Formula; Method; Remark; Activation barrier of the forward step, referenced to the local minimum just before the saddle point [eV]; ETS − E(local minimum just after the TS) [eV]
SiH* + * → H* + Si* on Pt(111), with * a surface site; non-spin-polarized r2SCAN+rVV10//rev-vdW-DF2; "the same calculation in rev-vdW-DF2 missed its lab check; these minima needn't be the lowest"; 0.837; 0.669
reaction MoBr4* → MoBr3* + Br* on β-Mo2N(001); non-spin-polarized r2SCAN+rVV10//rev-vdW-DF2; "the same calculation in rev-vdW-DF2 missed its lab check; these minima needn't be the lowest"; 0.054; 0.348